At the WC level, the (010) surface plane of ordered Sn₀.₅Si₀.₅O₂ (space group Cmmm) (12.9 Å film) shows an ionization energy of 7.38 eV.
According to PW91, the (100) surface plane of Ba₂CaB₂O₆ (space group C2/m) (12.6 Å film) has an ionization energy of 4.07 eV.
According to r²SCAN, the (11-20) surface plane of PdTeSe (space group P3m1) (3.9 Å film) has an ionization energy of 4.79 eV.
According to LDA, a 2D sheet of 1T-PtSe₂ (space group P-3m1) (1 layer) has an ionization energy of 5.89 eV.